{"compound": "amorphous HfO2 with 6.7 OH per nm²", "system": "reaction [C6H13S]* + Hf(NMe2)4 → NMe2* + [C6H13S]Hf(NMe2)3 (Hf(NMe2)4 = tetrakis(dimethylamido)hafnium) at a full inhibitor layer of hexanethiol (bound by HexSH + OH* → C6H13S* + H2O; 4.2 per nm²), 1.19 nm² cell", "method": "r2SCAN+rVV10", "remark": "not checked against measurements; from a constrained structure, not a true saddle; one patch of a glass that a learned potential made; the constraint may raise the top; the products lie above the transition state", "TS energy relative to separated reactants [eV]": 1.25}
{"compound": "amorphous SiO2 with 4.1 OH per nm²", "system": "reaction O-H* + AlMe2(OiPr) → O-AlMe2* + iPrOH (AlMe2(OiPr) = isopropoxodimethylaluminium) at a full inhibitor layer of acetic acid (bound by AcOH + OH* → C2H3O2* + H2O; 3.4 per nm²), 1.45 nm² cell", "method": "rev-vdW-DF2//r2SCAN+rVV10", "remark": "not checked against measurements; one patch of a glass that a learned potential made; the slab has a lower form", "TS energy relative to separated reactants [eV]": -0.37, "surface reaction barrier starting from the adsorbed state [eV]": 0.89, "ΔE_r for forming the adsorbed products from the non-interacting reactants [eV]": -0.98, "ΔE_r for non-interacting reactants going to non-interacting products [eV]": -0.59}
{"compound": "clean Ru(0001) surface", "system": "reaction Hf(NMe2)4 → Hf(NMe2)3* + NMe2* (Hf(NMe2)4 = tetrakis(dimethylamido)hafnium) at a full inhibitor layer of methoxytrimethylsilane (bound by SiMe3(OMe) → SiC4H11O* + ½ H2; 2.5 per nm²), simulation cell cross-section 1.57 nm²", "method": "rev-vdW-DF2//r2SCAN+rVV10", "remark": "not checked against measurements; from a constrained structure, not a true saddle; the inhibitors move aside, over an unknown barrier", "TS energy relative to separated reactants [eV]": 0.89, "surface reaction barrier starting from the adsorbed state [eV]": 1.49, "E_TS(inhibited) − E_TS(uninhibited), each at its best site [eV]": 3.45}
{"compound": "clean W(110) surface", "system": "reaction [S]* + Hf(MeCp)2Me(OMe) → Me* + [S]Hf(MeCp)2(OMe)* (Hf(MeCp)2Me(OMe) = methoxo(methyl)bis(methylcyclopentadienyl)hafnium) at a full inhibitor layer of butanethiol (bound by BuSH → C4H9* + S* + ½ H2; 2.7 per nm²), simulation cell cross-section 1.48 nm²", "method": "r2SCAN+rVV10", "remark": "not checked against measurements; from a constrained structure, not a true saddle", "TS energy relative to separated reactants [eV]": 0.77, "surface reaction barrier starting from the adsorbed state [eV]": 1.68}
{"compound": "a-Si3N4 with 4.3 NH2/nm² and 4.3 NH/nm²", "system": "reaction Mo(CO)6 → Mo(CO)5* + CO at a full inhibitor layer of methanesulfonic acid (bound by MeSO3H + NH2* → CH3SO3* + NH3; 3.4 per nm²), less one molecule per cell,, simulation cell cross-section 1.16 nm²", "method": "rev-vdW-DF2//r2SCAN+rVV10", "remark": "not checked against measurements; its edge-sharing tetrahedra may be unusually reactive; one patch of a glass that a learned potential made; the slab has a lower form", "TS energy relative to separated reactants [eV]": 1.01, "surface reaction barrier starting from the adsorbed state [eV]": 1.59, "E_TS(inhibited) − E_TS(uninhibited), each at its best site [eV]": 0.34, "ΔE_r for forming the adsorbed products from the non-interacting reactants [eV]": 0.56, "ΔE_r for non-interacting reactants going to non-interacting products [eV]": 0.67}
{"compound": "amorphous Al2O3 film surface with an areal OH density of 7.2/nm²", "system": "reaction [C2H5O]* + Mo(PhEt)2 → [C2H5O]Mo(PhEt)* + PhEt (Mo(PhEt)2 = bis(ethylbenzene)molybdenum) at a full inhibitor layer of ethanol (bound by EtOH + OH* → C2H5O* + H2O; 5.4 per nm²), less one molecule per cell,, simulation cell cross-section 1.11 nm²", "method": "rev-vdW-DF2//r2SCAN+rVV10", "remark": "not checked against measurements; from a constrained structure, not a true saddle; one patch of a glass that a learned potential made; the slab has a lower form; the top may be a constrained point on the way into the layer", "TS energy relative to separated reactants [eV]": 2.35}
{"compound": "hydroxylated monoclinic ZrO2(-111), with 4.5 bridging OH per nm²", "system": "reaction [C5H13O2Si]* + Hf(NMe2)4 → NMe2* + [C5H13O2Si]Hf(NMe2)3* (Hf(NMe2)4 = tetrakis(dimethylamido)hafnium) at a full inhibitor layer of trimethoxy(propyl)silane (bound by Si(nPr)(OMe)3 + H* → SiC5H13O2* + CH4O; 2.3 per nm²), 1.33 nm² cell", "method": "HSE06-D3(BJ)//r2SCAN+rVV10", "remark": "not checked against measurements; from a constrained structure, not a true saddle", "TS energy relative to separated reactants [eV]": 3.29, "surface reaction barrier starting from the adsorbed state [eV]": 4.05}
{"compound": "bare TiN(100) surface", "system": "reaction Ru(dmbd)(CO)3 → Ru(dmbd)(CO)2* + CO* (Ru(dmbd)(CO)3 = tricarbonyl(2,3-dimethylbutadiene)ruthenium) at a full inhibitor layer of butanal (bound by butanal → C4H7O* + ½ H2; 5.6 per nm²), less one molecule per cell,, simulation cell cross-section 1.78 nm²", "method": "rev-vdW-DF2//r2SCAN+rVV10", "remark": "not checked against measurements; a higher saddle may lie on the way; a spectator ligand has slipped on or left its metal; from a constrained structure, not a true saddle", "TS energy relative to separated reactants [eV]": 1.82, "E_TS(inhibited) − E_TS(uninhibited), each at its best site [eV]": 2.38}